DFT results

crystal & symmetry & case & functional & remark & result \\
\hline
NTa & No. 225 & in shear on (110) along [1-10], other stresses relaxed & r²SCAN & in r2SCAN the structure is unstable, or nearly so, even before it's strained & E$_{strain}$ at shear strain γ = 1.4% 2.0 meV per atom; E$_{strain}$ at shear strain γ = 3.5% 12.3 meV per atom; E$_{strain}$ at shear strain γ = 7% 45.2 meV per atom; E$_{strain}$ at shear strain γ = 10.5% 90.6 meV per atom; E$_{strain}$ at shear strain γ = 12.2% 116.6 meV per atom; E$_{strain}$ at shear strain γ = 13% 128.0 meV per atom \\
O$_2$Si & No. 152 & α-quartz structure, in biaxial tension in (10-10), equal strains in the plane, free along its normal & r²SCAN & - & strain energy at 14% biaxial strain 233.3 meV per atom; strain energy at 16% biaxial strain 315.1 meV per atom; strain energy at 18% biaxial strain 407.6 meV per atom; strain energy at 20% biaxial strain 509.8 meV per atom; strain energy at 22% biaxial strain 620.4 meV per atom; strain energy at 22.5% biaxial strain 649.1 meV per atom \\
GaN & No. 186 & ordered alloy with In substituting for 1 of 2 Ga atoms, wurtzite structure, neutral GaInN2 cell of symmetry P3m1, In fills whole (0001) planes, in shear on (10-10) along [-12-10], other stresses relaxed & r²SCAN & - & E$_{strain}$ at shear strain γ = 21% 121.6 meV per atom; E$_{strain}$ at shear strain γ = 24.5% 157.8 meV per atom; E$_{strain}$ at shear strain γ = 28% 194.5 meV per atom; E$_{strain}$ at shear strain γ = 31.5% 229.3 meV per atom \\
CoSi$_2$ & No. 225 & fluorite-type structure, in shear on (111) along [-1-12], other stresses relaxed & r²SCAN & - & E$_{strain}$ at shear strain γ = 1.4% 0.5 meV per atom; E$_{strain}$ at shear strain γ = 3.5% 2.8 meV per atom; E$_{strain}$ at shear strain γ = 7% 10.7 meV per atom; E$_{strain}$ at shear strain γ = 10.5% 22.8 meV per atom \\
Ta & No. 229 & in biaxial tension in (111), equal strains in the plane, free along its normal & r²SCAN & past the first instability in r2SCAN & strain energy at 20% biaxial strain 916.7 meV per atom; strain energy at 22% biaxial strain 1084.2 meV per atom; strain energy at 24% biaxial strain 1256.7 meV per atom; strain energy at 26% biaxial strain 1432.3 meV per atom; strain energy at 28% biaxial strain 1609.5 meV per atom; strain energy at 30% biaxial strain 1786.6 meV per atom \\
Si$_2$Ti & No. 70 & C54 structure, axes b < a < c, in shear on (001) along [010], other stresses relaxed & r²SCAN & - & E$_{strain}$ at shear strain γ = 1.4% 1.0 meV per atom; E$_{strain}$ at shear strain γ = 3.5% 6.4 meV per atom; E$_{strain}$ at shear strain γ = 7% 25.0 meV per atom; E$_{strain}$ at shear strain γ = 10.5% 55.4 meV per atom; E$_{strain}$ at shear strain γ = 14% 96.9 meV per atom; E$_{strain}$ at shear strain γ = 17.5% 148.7 meV per atom \\
AlRu & No. 221 & in uniaxial strain normal to (100), lateral lattice held & r²SCAN & run without spin, though a magnetic state lies lower at the highest stress; past the first instability in r2SCAN & elastic strain energy per atom under a tensile strain of 18% 317.7 meV per atom; elastic strain energy per atom under a tensile strain of 21% 409.0 meV per atom; elastic strain energy per atom under a tensile strain of 24% 503.4 meV per atom; elastic strain energy per atom under a tensile strain of 27% 597.2 meV per atom; elastic strain energy per atom under a tensile strain of 30% 689.7 meV per atom \\
AlNi & No. 221 & in shear on (110) along [1-11], other stresses relaxed & r²SCAN & - & E$_{strain}$ at shear strain γ = 33.9% 145.1 meV per atom; E$_{strain}$ at shear strain γ = 35% 152.8 meV per atom; E$_{strain}$ at shear strain γ = 36.8% 164.4 meV per atom; E$_{strain}$ at shear strain γ = 38.5% 175.9 meV per atom \\
AlN & No. 186 & ordered alloy with Sb substituting for 1 of 8 N atoms, wurtzite structure, neutral Al8N7Sb cell of symmetry P3m1, in tension along [0001], other stresses relaxed & r²SCAN & - & elastic strain energy per atom under a tensile strain of 1% 1.2 meV per atom; elastic strain energy per atom under a tensile strain of 2.5% 7.4 meV per atom; elastic strain energy per atom under a tensile strain of 5% 28.6 meV per atom; elastic strain energy per atom under a tensile strain of 7.5% 61.2 meV per atom; elastic strain energy per atom under a tensile strain of 8.8% 80.6 meV per atom; elastic strain energy per atom under a tensile strain of 9.4% 90.8 meV per atom \\
AsGa & No. 216 & ordered alloy with P substituting for 1 of 4 As atoms, neutral Ga4As3P cell of symmetry P-43m, in shear on (111) along [11-2], other stresses relaxed & r²SCAN & - & E$_{strain}$ at shear strain γ = 1.4% 0.6 meV per atom; E$_{strain}$ at shear strain γ = 3.5% 3.5 meV per atom; E$_{strain}$ at shear strain γ = 7% 13.2 meV per atom; E$_{strain}$ at shear strain γ = 10.5% 28.5 meV per atom; E$_{strain}$ at shear strain γ = 14% 48.7 meV per atom; E$_{strain}$ at shear strain γ = 17.5% 72.9 meV per atom \\
GeTe & No. 160 & polar rhombohedral structure, in tension along [0001], other stresses relaxed & r²SCAN & - & elastic strain energy per atom under a tensile strain of 1% 0.2 meV per atom; elastic strain energy per atom under a tensile strain of 2.5% 1.3 meV per atom; elastic strain energy per atom under a tensile strain of 5% 4.5 meV per atom; elastic strain energy per atom under a tensile strain of 6.2% 6.5 meV per atom; elastic strain energy per atom under a tensile strain of 6.9% 7.6 meV per atom; elastic strain energy per atom under a tensile strain of 7.5% 8.8 meV per atom \\
MgO & No. 225 & in tension along [110], other stresses relaxed & r²SCAN & - & elastic strain energy per atom under a tensile strain of 15% 153.2 meV per atom \\
W & No. 229 & in biaxial tension in (100), equal strains in the plane, free along its normal & r²SCAN & - & strain energy at 0.8% biaxial strain 3.9 meV per atom; strain energy at 2% biaxial strain 23.7 meV per atom; strain energy at 4% biaxial strain 89.9 meV per atom; strain energy at 6% biaxial strain 192.0 meV per atom; strain energy at 8% biaxial strain 321.4 meV per atom; strain energy at 9% biaxial strain 392.8 meV per atom \\
NZr & No. 225 & in shear on (111) along [11-2], other stresses relaxed & r²SCAN & past the first instability in r2SCAN & E$_{strain}$ at shear strain γ = 49% 1058.6 meV per atom; E$_{strain}$ at shear strain γ = 52.5% 1169.0 meV per atom \\
CaF2 & Fm-3m & fluorite-type structure, in shear on (001) along [100], other stresses relaxed & r²SCAN & - & E$_{strain}$ at shear strain γ = 1.4% 0.3 meV per atom; E$_{strain}$ at shear strain γ = 3.5% 1.8 meV per atom; E$_{strain}$ at shear strain γ = 7% 7.2 meV per atom; E$_{strain}$ at shear strain γ = 10.5% 16.3 meV per atom; E$_{strain}$ at shear strain γ = 14% 29.0 meV per atom; E$_{strain}$ at shear strain γ = 17.5% 45.2 meV per atom \\
Si3N4 & P63/m & β-Si3N4-type structure, in biaxial tension in (10-10), equal strains in the plane, free along its normal & r²SCAN & - & strain energy at 0.8% biaxial strain 2.1 meV per atom; strain energy at 2% biaxial strain 12.7 meV per atom; strain energy at 4% biaxial strain 49.3 meV per atom; strain energy at 6% biaxial strain 107.3 meV per atom; strain energy at 8% biaxial strain 183.9 meV per atom; strain energy at 10% biaxial strain 276.6 meV per atom \\
Al$_2$Pt & No. 225 & fluorite-type structure, in tension along [100], other stresses relaxed & r²SCAN & past the first instability in r2SCAN & elastic strain energy per atom under a tensile strain of 40% 614.0 meV per atom; elastic strain energy per atom under a tensile strain of 42.5% 688.8 meV per atom; elastic strain energy per atom under a tensile strain of 45% 765.7 meV per atom; elastic strain energy per atom under a tensile strain of 47.5% 844.2 meV per atom; elastic strain energy per atom under a tensile strain of 50% 923.6 meV per atom; elastic strain energy per atom under a tensile strain of 52.5% 1003.6 meV per atom \\
Al & Fm-3m & in hydrostatic tension & r²SCAN & - & energy change ΔE from the unstrained state at 0.8% average linear strain 2.6 meV per atom; energy change ΔE from the unstrained state at 2% average linear strain 15.6 meV per atom; energy change ΔE from the unstrained state at 4% average linear strain 57.8 meV per atom; energy change ΔE from the unstrained state at 6% average linear strain 121.0 meV per atom; energy change ΔE from the unstrained state at 8% average linear strain 200.2 meV per atom; energy change ΔE from the unstrained state at 10% average linear strain 290.8 meV per atom \\
Al3Sc & Pm-3m & L12 structure, in tension along [110], other stresses relaxed & r²SCAN & - & elastic strain energy per atom under a tensile strain of 15% 118.5 meV per atom; elastic strain energy per atom under a tensile strain of 17.5% 145.8 meV per atom; elastic strain energy per atom under a tensile strain of 20% 172.9 meV per atom; elastic strain energy per atom under a tensile strain of 22.5% 193.5 meV per atom \\
Au & No. 225 & in tension along [100], other stresses relaxed & r²SCAN & - & elastic strain energy per atom under a tensile strain of 1% 0.2 meV per atom; elastic strain energy per atom under a tensile strain of 2.5% 1.0 meV per atom; elastic strain energy per atom under a tensile strain of 5% 4.8 meV per atom; elastic strain energy per atom under a tensile strain of 7.5% 12.1 meV per atom \\
Ge & No. 227 & in shear on (111) along [-1-12], other stresses relaxed & r²SCAN & - & E$_{strain}$ at shear strain γ = 21% 152.2 meV per atom \\
Mo & No. 229 & in shear on (123) along [-1-11], other stresses relaxed & r²SCAN & - & E$_{strain}$ at shear strain γ = 1.4% 1.3 meV per atom; E$_{strain}$ at shear strain γ = 3.5% 8.2 meV per atom; E$_{strain}$ at shear strain γ = 7% 32.7 meV per atom; E$_{strain}$ at shear strain γ = 10.5% 71.6 meV per atom; E$_{strain}$ at shear strain γ = 14% 121.9 meV per atom; E$_{strain}$ at shear strain γ = 17.5% 178.7 meV per atom \\
NTi & No. 225 & in compression along [111], other stresses relaxed & r²SCAN & - & E$_{strain}$ at 0.8% compressive strain 0.8 meV per atom; E$_{strain}$ at 2% compressive strain 5.3 meV per atom; E$_{strain}$ at 4% compressive strain 21.7 meV per atom; E$_{strain}$ at 6% compressive strain 49.2 meV per atom; E$_{strain}$ at 8% compressive strain 88.2 meV per atom; E$_{strain}$ at 10% compressive strain 139.2 meV per atom \\
AlAs & No. 216 & in tension along [100], other stresses relaxed & r²SCAN & - & elastic strain energy per atom under a tensile strain of 15% 142.7 meV per atom; elastic strain energy per atom under a tensile strain of 17.5% 194.9 meV per atom; elastic strain energy per atom under a tensile strain of 20% 254.5 meV per atom; elastic strain energy per atom under a tensile strain of 22.5% 321.1 meV per atom; elastic strain energy per atom under a tensile strain of 25% 393.8 meV per atom; elastic strain energy per atom under a tensile strain of 27.5% 471.7 meV per atom \\
CeO$_2$ & No. 225 & fluorite-type structure, in shear on (001) along [110], other stresses relaxed & r²SCAN & - & E$_{strain}$ at shear strain γ = 21% 92.5 meV per atom \\
MoSi$_2$ & No. 139 & C11b structure, in biaxial tension in (100), equal strains in the plane, free along its normal & r²SCAN & - & strain energy at 0.8% biaxial strain 2.7 meV per atom; strain energy at 2% biaxial strain 16.5 meV per atom; strain energy at 4% biaxial strain 62.7 meV per atom; strain energy at 6% biaxial strain 133.4 meV per atom; strain energy at 8% biaxial strain 223.3 meV per atom \\
Si & No. 227 & ordered alloy with As substituting for 1 of 32 Si atoms, neutral Si31As cell of symmetry I-43m, in shear on (111) along [11-2], other stresses relaxed & r²SCAN & - & E$_{strain}$ at shear strain γ = 21% 107.4 meV per atom; E$_{strain}$ at shear strain γ = 24.5% 143.5 meV per atom; E$_{strain}$ at shear strain γ = 28% 182.5 meV per atom; E$_{strain}$ at shear strain γ = 31.5% 222.8 meV per atom; E$_{strain}$ at shear strain γ = 35% 263.5 meV per atom; E$_{strain}$ at shear strain γ = 38.5% 305.3 meV per atom \\
Rh & No. 225 & in tension along [111], other stresses relaxed & r²SCAN & run without spin, though a magnetic state lies lower at the highest stress; past the first instability in r2SCAN & elastic strain energy per atom under a tensile strain of 10% 156.4 meV per atom; elastic strain energy per atom under a tensile strain of 12.5% 226.6 meV per atom; elastic strain energy per atom under a tensile strain of 15% 302.3 meV per atom; elastic strain energy per atom under a tensile strain of 17.5% 381.2 meV per atom; elastic strain energy per atom under a tensile strain of 20% 461.5 meV per atom; elastic strain energy per atom under a tensile strain of 22.5% 541.9 meV per atom \\
OZn & No. 186 & wurtzite structure, in tension along [2-1-10], other stresses relaxed & r²SCAN & - & elastic strain energy per atom under a tensile strain of 1% 0.5 meV per atom; elastic strain energy per atom under a tensile strain of 2.5% 2.8 meV per atom; elastic strain energy per atom under a tensile strain of 5% 10.6 meV per atom; elastic strain energy per atom under a tensile strain of 7.5% 23.1 meV per atom; elastic strain energy per atom under a tensile strain of 10% 39.8 meV per atom; elastic strain energy per atom under a tensile strain of 12.5% 60.1 meV per atom \\
Nb & No. 229 & in shear on (123) along [11-1], other stresses relaxed & r²SCAN & the structure may change to another form before the highest stress & E$_{strain}$ at shear strain γ = 1.92% 0.5 meV per atom; E$_{strain}$ at shear strain γ = 2.4% 0.7 meV per atom; E$_{strain}$ at shear strain γ = 3.5% 1.3 meV per atom; E$_{strain}$ at shear strain γ = 7% 6.7 meV per atom; E$_{strain}$ at shear strain γ = 10.5% 16.7 meV per atom; E$_{strain}$ at shear strain γ = 14% 32.1 meV per atom \\
Se$_2$W & No. 194 & 2H polytype, in tension along [0001], other stresses relaxed & r²SCAN+rVV10 & - & elastic strain energy per atom under a tensile strain of 1% 0.3 meV per atom; elastic strain energy per atom under a tensile strain of 2.5% 1.6 meV per atom; elastic strain energy per atom under a tensile strain of 5% 5.4 meV per atom; elastic strain energy per atom under a tensile strain of 7.5% 10.3 meV per atom; elastic strain energy per atom under a tensile strain of 8.8% 13.0 meV per atom; elastic strain energy per atom under a tensile strain of 9.4% 14.4 meV per atom \\
InSb & No. 216 & in tension along [111], other stresses relaxed & r²SCAN & - & elastic strain energy per atom under a tensile strain of 15% 148.9 meV per atom; elastic strain energy per atom under a tensile strain of 17.5% 191.3 meV per atom; elastic strain energy per atom under a tensile strain of 18.8% 212.4 meV per atom; elastic strain energy per atom under a tensile strain of 20% 232.7 meV per atom \\